| Formula | Symmetry | System | Method | Remark | Result |
|---|---|---|---|---|---|
| Ag2CdSn | P21/m | (010) surface, 4.8 Å film | PBE | doubtful | DOS within ~0.2 eV of EF 0.420 states/eV per atom |
| (0 1 0)-oriented Cu₅Ni surface | Cmmm, No. 65 | 15.9 Å thick layer | optB88-vdW | - | DOS within ~0.2 eV of EF 0.369 states/eV per atom |
| (112̄0)-oriented AlNi surface | R3̄m, No. 166 | 4.1 Å thick layer | LDA | - | DOS within ~0.2 eV of EF 0.900 states/eV per atom |
| Th₃Ge₂ | P4/mbm, No. 127 | - | r2SCAN | - | DOS within ~0.2 eV of EF 0.829 states/eV per atom |
| Fe2Co3 | C2/m | (001) surface, 7.9 Å film | PBEsol | - | DOS within ~0.2 eV of EF 1.088 states/eV per atom; spin polarization near the Fermi level -61.11 %; largest local magnetic moment (spin contribution) 2.701 μ_B |
| NbWSi4 | C2/m | (100) surface, 4.0 Å film | LDA | - | DOS within ~0.2 eV of EF 0.886 states/eV per atom |
| HfVS4 | C2/m | - | PBE+D3(BJ) | - | DOS within ~0.2 eV of EF 0.473 states/eV per atom; spin polarization near the Fermi level 83.76 %; largest local magnetic moment (spin contribution) 0.929 μ_B |
| AlCuNi | I4mm, No. 107 | - | PBE | - | DOS within ~0.2 eV of EF 0.448 states/eV per atom; GH 37.19 GPa; aggregate Young's modulus Y (VRH) 102.9 GPa; elastic stiffness c11 156.1 GPa; elastic stiffness c12 154.1 GPa; elastic stiffness c13 131.7 GPa |
| (1 1 0)-oriented AlFeCo₂ surface | P4/mmm, No. 123 | 4.0 Å thick layer | PBE | - | DOS within ~0.2 eV of EF 1.182 states/eV per atom; spin polarization near the Fermi level -54.25 %; largest local magnetic moment (spin contribution) 2.749 μ_B |
| CoCuAl | I4mm | - | WC | - | DOS within ~0.2 eV of EF 0.519 states/eV per atom; mean magnitude of the group velocity on the Fermi surface 3.617 10⁵ m/s |
| (101̄1)-oriented Au₂La surface | P6/mmm, No. 191 | 13.5 Å thick layer | LDA (VWN) | - | DOS within ~0.2 eV of EF 0.827 states/eV per atom |
| (1 1 1)-oriented delta-TiH₂ surface | - | 12.8 Å thick layer | r2SCAN | - | DOS within ~0.2 eV of EF 0.650 states/eV per atom |
| (0 1 0)-oriented Al₃CuPtTi surface | Amm2, No. 38 | 5.5 Å thick layer | PBEsol | - | DOS within ~0.2 eV of EF 0.621 states/eV per atom |
| RhRu₂ | C2/c, No. 15 | - | r2SCAN | - | DOS within ~0.2 eV of EF 0.804 states/eV per atom |
| (1 1 0)-oriented Al₂CuRu surface | Cmme, No. 67 | 8.6 Å thick layer | PBE | - | DOS within ~0.2 eV of EF 0.509 states/eV per atom |
| (1 1 0)-oriented Al₂RuCo surface | P4/mmm, No. 123 | 10.3 Å thick layer | PBEsol | - | DOS within ~0.2 eV of EF 0.809 states/eV per atom |
| (1 0 1)-oriented NiHf₄P surface | P4/mcc, No. 124 | 8.0 Å thick layer | optB86b-vdW | - | DOS within ~0.2 eV of EF 0.944 states/eV per atom |
| (112̄0)-oriented TiMoC₂ surface | P6̄m2, No. 187 | 5.4 Å thick layer | PBE | doubtful: the cells may differ in a second way, such as a distortion that only some of them made, so their differences needn't come from the stated change | DOS within ~0.2 eV of EF 0.498 states/eV per atom |
| LaLi₄Rb | P6/mmm, No. 191 | - | PW91 | - | DOS within ~0.2 eV of EF 0.875 states/eV per atom |
| C40 NbSi₂ | - | - | revPBE | - | DOS within ~0.2 eV of EF 0.390 states/eV per atom |
| rock-salt LaTe | Fm-3m | (110) surface, 13.6 Å film | PBEsol | doubtful | DOS within ~0.2 eV of EF 0.675 states/eV per atom |
| MoCr₂S₆ | C2/m, No. 12 | sheet, 1 layer thick | PBE+D3(BJ) | - | DOS within ~0.2 eV of EF 0.570 states/eV per atom; spin polarization near the Fermi level 57.09 %; largest local magnetic moment (spin contribution) 0.711 μ_B |
| 3R-Nb₂CS₂ | - | sheet, 3L | vdW-DF-C09 | - | DOS within ~0.2 eV of EF 0.302 states/eV per atom |
| Si2GeSn | R3m | - | LDA | doubtful | DOS within ~0.2 eV of EF 0.058 states/eV per atom |
| (101̄1)-oriented Sn₄As₃ surface | R3̄m, No. 166 | 3.5 Å thick layer | r2SCAN | doubtful | DOS within ~0.2 eV of EF 0.321 states/eV per atom |
| (0 1 0)-oriented Ta₃CN₂ surface | Amm2, No. 38 | 9.2 Å thick layer | PBE | - | DOS within ~0.2 eV of EF 0.477 states/eV per atom |
| (1 1 0)-oriented IrRu surface | P4/mmm, No. 123 | 5.7 Å thick layer | PBEsol | - | DOS within ~0.2 eV of EF 1.432 states/eV per atom |
| BaPtZnGa | R3m | (11-20) surface, 8.8 Å film | LDA | - | DOS within ~0.2 eV of EF 0.640 states/eV per atom |
| BaCd2Sb2 | P-3m1 | - | PBEsol | doubtful | DOS within ~0.2 eV of EF 0.038 states/eV per atom |
| WHfO₄ | - | (010) film, ~10 Å thick ({110} of the parent tetragonal lattice) | WC | - | DOS within ~0.2 eV of EF 0.655 states/eV per atom |
| (1 0 0)-oriented Cu₂SrSb₂ surface | P4/nmm, No. 129 | 9.0 Å thick layer | r2SCAN | - | DOS within ~0.2 eV of EF 0.420 states/eV per atom |
| (1 0 0)-oriented Al₈Co₃ surface | C2/m, No. 12 | 4.0 Å thick layer | LDA | - | DOS within ~0.2 eV of EF 0.978 states/eV per atom |